Calculated properties

| Crystal | Symmetry | System | Method | Remark | Result |
|---|---|---|---|---|---|
| Sn2Si3C5 | Cm | ε_[010] = +2.4%, uniaxial | DFT-PBE | - | longest distance from C to its first shell of neighbours 2.202 Å; mean transverse strain -0.434 % |
| LuPb2AsSe6 | P4/mmm | - | DFT-r2SCAN | - | volume 28.7 Å³ per atom |
| TaCr5N6 | C2/m | - | MACE-MPA-0 (machine-learned potential) | - | volume 8.8 Å³ per atom |
| PdNi | P-3m1 | - | DFT-PBEsol | - | net magnetic moment 0.50 μB per atom |
| Cd3Cu3P4 | P-42m | - | DFT-PBE | - | density of states within about 0.2 eV of the Fermi level 0.467 states/eV per atom |
| GeSiC2 | P3m1 | - | rSCAN | - | theoretical smallest direct gap 3.535 eV |
| Al2InGaTeSe3 | - | atomically thin sheet, -2% equibiaxial in-plane strain | PET-OMat-S (machine-learned potential) | - | energy relative to the unstrained cell 6.587 meV/atom; mean in-plane stress, positive in tension -1.632 N/m |
| TiSi | P6_3/mmc | - | DFT-PBE | doubtful | density of states within about 0.2 eV of the Fermi level 0.484 states/eV per atom |
| Sn3SiGe5C9 | P31m | +2% biaxial strain parallel to (0001) | DFT-PBEsol | - | volume 13.5 Å³ per atom |
| Ca2LaFeO6 | R-3 | -2.4% biaxial strain parallel to (0001) | DFT-PBE | - | largest spin moment on one atom 2.317 μB; energy relative to the unstrained cell 13.79 meV/atom; mean in-plane stress, positive in tension -6.958 GPa |
| MgZn3S4 | Pmc2_1 | - | DFT-PBEsol | - | density 3.612 g/cm³; mean distance to the nearest neighbour 2.333 Å; lattice constant a 3.832 Å; lattice constant b 13.36 Å; lattice constant c 6.262 Å |
| GeSi3 | P-4m2 | - | DFT-PBEsol | doubtful: the gap is so narrow that the bands may be inverted | hole mass (harmonic mean over directions) 0.180 m_e |